Cd2ZnTe3 (P3m1) | Stillinger-Weber (force field) | elastic constant C44: 16.96 GPa | Poisson's ratio (Hill average): 0.311 | longitudinal speed of sound in a polycrystal: 3.554 km/s | transverse speed of sound in a polycrystal: 1.862 km/s | elastic Debye temperature: 195.4 K
In4B3N2As5 (No. 160) | PET-OMat-S (machine-learned potential) | volume: 18.0 Å³/atom
Zr4PdPtNi2Si4 (No. 6) | r2SCAN | energy of formation: -0.92 eV/atom
ScLu5N6 (No. 12) | PBEsol | volume: 12.7 Å³/atom
Hf3Co2NiSi3 (No. 156) | BEEF-vdW | energy of formation: -0.39 eV/atom
Sc3Ni2Ag (No. 123), biaxial ε∥ = +1.2%, (100) plane | PBEsol | density of states within about 0.2 eV of the Fermi level: 0.742 states/eV per atom | energy relative to the unstrained cell: 1.736 meV/atom | mean in-plane stress, positive in tension: 1.610 GPa
Nb6MoCu5 (No. 71) | LDA | density of states within about 0.4 eV of the Fermi level: 0.807 states/eV per atom
MoSiC2 (No. 115), pressurized to 5 GPa | TPSS | density of states within about 0.2 eV of the Fermi level: 0.709 states/eV per atom | mean Fermi velocity: 3.772 10⁵ m/s
Sn5SSe5Te4 (P3m1), +1% biaxial strain in the (0001) plane | LDA | density of states within about 0.4 eV of the Fermi level: 0.316 states/eV per atom
AuAgS4 (No. 13), (001)-plane biaxial strain: +3%, cell clamped out of plane | r2SCAN | computed band gap: 0.51 eV
KGaGeO4 (No. 5) | PBEsol | mean electron mass: 0.47 m_e
KTl2TaSe4 (No. 121) | DD-r2SCANH | computed band gap: 3.07 eV